Crystal & Symmetry & Functional & K0 [GPa] \\
\hline
GaAlSb₂ (gallium aluminum antimonide) & No. 31 & LDA & 56 \\
BaPdTe₂O₆ & No. 15 & MACE-MPA-0 (machine-learned potential) & 44 \\
Mn2CuMoO6 & R3 & MACE-MPA-0 (machine-learned potential) & 81 \\
ZnHgS₂ (zinc mercury sulfide) & No. 122 & PBEsol & 69 \\